DFT results

We ran r2SCAN+rVV10 on a surface Cu atom (bonded to 8 Cu, and to Cl of the adsorbate; 0.1 Å above the adsorbate-free surface's top heavy atom; one of 2 alike) beside intact adsorbed BCl3 on Cu(100) (clean surface) (coverage = 0.99/nm2) and found that its shortest Cu–Cu bond is 2.46 Å, its longest Cu–Cu bond length is 2.60 Å and its Cu–Cl bond length to the adsorbate is 2.49 Å.